Calculated properties

monoclinic Ta$_3$AsS$_6$ (No. 11) was studied in mTASK, where its electronic density of states near the Fermi level (within about 0.4 eV) equals 0.344 states/eV per atom.
Within optPBE-vdW, monoclinic CrV$_2$Te$_4$ (No. 12) is found to have a calculated bandgap of 0.00 eV.
rhombohedral aluminium (Al) (No. 166) (5 GPa) was studied in LDA, where its electronic density of states near the Fermi level (within about 0.2 eV) equals 0.389 states/eV per atom and its mean magnitude of the group velocity on the Fermi surface equals 13.02 10⁵ m/s.
rhombohedral Mg$_2$MoInO$_6$ (No. 146) was studied in PBEsol+SOC, where its total magnetic moment per atom equals 0.10 μ_B/atom.